HSE06 + spin-orbit coupling predicts that electrons in Zn3Sb2 in C2/m, No. 12 has a Seebeck coefficient (1e+18 cm⁻³ doping, 900 K) of -56 uV/K, a Seebeck coefficient (1e+19 cm⁻³ doping, 900 K) of -74 uV/K and a Seebeck coefficient (1e+20 cm⁻³ doping, 900 K) of -85 uV/K.